First-principles data

Within optB88-vdW//rev-vdW-DF2, the dissociation of adsorbed SiI<sub>2</sub>N(CH<sub>3</sub>)<sub>2</sub> into adsorbed N(CH<sub>3</sub>)<sub>2</sub> and SiI<sub>2</sub> on Si-terminated ZrSi<sub>2</sub>(021) (lattice parameters c < a < b) (remark: the same calculation in rev-vdW-DF2 missed its lab check; the barrier may be too low, as DFT didn't follow the whole path) is found to have an E<sub>a</sub> from the adsorbed reactant of 0.38 eV.

Within HSE06, Sb incorporated on the Ga sublattice (SbGa) in 3C-GaP (spin-polarized, total moment 0 μB at charge state 0 and 1 μB at charge state -1) (remark: from an extrapolated curve; such barriers missed their lab check, and real ones can be far lower) is found to have a Marcus electron-capture barrier, q = 0 of 0.03 eV.

Ti grain-boundary diffusion in fcc Ir along the Σ5 (210)[001] symmetric tilt boundary was studied in r2SCAN (remark: this method missed its lab check), where its segregation energy relative to the most stable site in bulk Ir (negative = favourable) equals -0.12 eV.

Ir incorporated on the Ge sublattice (IrGe) in rutile GeO<sub>2</sub> (charge 0, spin 1/2, about D2h symmetry, nucleus: Ge with 6 O at 1.88 to 1.91 Å, 3.44 Å from the atom with the most spin, mean of 4 alike) was studied in r2SCAN on HSE06 geometries, where its germanium-73 quadrupole coupling constant (QCC) equals 14.2 MHz and its N↑ − N↓ in the atom's Voronoi cell equals 0.000 electrons.

Within r2SCAN+rVV10, the reaction HBr(g) → Br(surface) + 1/2 H2(g) on initially unpassivated silicon (111), 2×2 adatom model with rest atoms, after adsorbing 11.7 bromine atoms per nm² (simulation cell with a 1.53 nm² cross-section parallel to the surface) (remark: this method missed its lab check on metals; a rebuilt layer, which a real surface needn't reach; this coverage is unstable against its neighbours, or a lower structure was missed) is found to have an average ΔE of reaction over the coverage range from zero to the present coverage of -1.28 eV.

Within HSE06 on r2SCAN geometries, a Zn atom (bonded to 4 O; 2.72 Å from the defect) at an O vacancy (charge +2; the missing O was bonded to 2 In and 2 Zn; nearest metals Zn at 2.3 Å, In at 2.4 Å, In at 2.4 Å, Zn at 2.7 Å and In at 3.8 Å) in amorphous In-Zn oxide (In:Zn = 5:1) (remark: such values missed their lab check; a learned potential made the glass; the sign means little, as η is near 1) is found to have a nuclear quadrupole coupling constant C_Q of ⁶⁷Zn of -32.1 MHz.

Within harmonic transition-state theory on optB88-vdW//rev-vdW-DF2, H<sub>2</sub>* → 2 H* on acac-precovered Mo(110) (1.7 acac/nm²) (1.75 nm² cell, acac: acetylacetonate) (remark: the same calculation in rev-vdW-DF2 missed its lab check on clean surfaces' barriers; the search may have missed a lower arrangement of the layer) is found to have a log10 k<sub>fwd</sub> (s⁻¹) at 200 °C of 12.6, a log10 k<sub>fwd</sub> (s⁻¹) at 300 °C of 12.7, a log10 k<sub>fwd</sub> (s⁻¹) at 400 °C of 12.8, a log10 of the backward rate constant in site⁻¹ s⁻¹ at 300 °C and unit coverages of 3.3 and a log10 of the reactive sticking coefficient at 300 °C, neglecting site blocking by the layer of 0.0.

the reaction Ni(CH2CHCH2)(Cp)* → Ni(CH2CCH2)(Cp)* + H* on Ni-terminated δ-Ni2Si(100) (axes b < a < c) precovered with 22.9 Ni per nm² (1.05 nm² cell) was studied in rev-vdW-DF2 (remark: this method missed its lab check on clean surfaces' barriers; an adsorbate's ring lies on the surface, and has nearly left its metal; an adsorbed state may be short-lived; the program warned about an electronic state), where its E<sub>a</sub> from the adsorbed reactant equals 1.05 eV.

Within r2SCAN+rVV10, the band of the Si-O stretch of OH bonded to Si (mixed with the bend of OH bonded to Si; motion of the slab's own bonds; 8 modes per cell) at the reacting site after the step O-MoOCl3* + H2O → O-MoOCl2(OH)* + HCl (earlier: MoOCl4 binds at O-H and loses Cl as HCl) on α-cristobalite SiO<sub>2</sub>(101) with a single-silanol density of 4.9 nm⁻² (cell covering 1.6 square nanometres) (remark: the product may have lower forms) is found to have a mean internuclear distance r of the bonds taking part in the stretch of 1.631 angstrom, a Cartesian harmonic force constant k coupling the two atoms along their bond of 25.8 eV/Å² and a participation of the named motion in the band of 55 %.

An In atom (bonded to 5 O; to 6 O without the defect; 2.57 Å from the defect) at interstitial H (charge +1; as a hydroxyl; nearest metals Zn at 2.5 Å, In at 2.6 Å, In at 2.7 Å, In at 3.1 Å and Zn at 3.1 Å) in amorphous In-Zn oxide (In:Zn = 2:1) was studied in r2SCAN (remark: not checked against measurements; a learned potential made the glass; includes a lasting rearrangement of the glass; without the cell's charged background, about 0.2 eV higher per unit of positive charge; with the core hole its sign may differ), where its initial-state chemical shift of the In 1s binding energy from its mean in the defect-free film equals -0.02 eV and its defect-induced initial-state shift in the In 1s binding energy of the same atom equals -0.12 eV.

Within r2SCAN-D4/SMD//B3LYP-D4 with no outer waters, the aqueous conversion of [Fe(C2H8N2)(OH)(H2O)3]⁺ (distorted octahedral, quintet, ligand bound by 2 amine N) to [Fe(C2H8N2)(OH)(H2O)]⁺ (tetrahedral, quintet, ligand bound by 2 amine N) (balanced by liquid water; ligand, in any protonation state: ethylenediamine) (remark: not checked against measurements) is found to have a standard-state Gibbs free energy change (25 °C) of 6.0 kJ/mol.

Within PBEsol, Mo substituting for Si at the Σ5 (310)[001] symmetric tilt grain boundary in fluorite CoSi2 (one solute atom per 0.89 nm²) (remark: not checked against measurements; the fracture surfaces are metastable) is found to have an effect of solute on work of separation, per solute atom, Rice-Wang (positive = cohesion-enhancing, negative = embrittling), ground-state solute site on either fracture surface of -1.34 eV.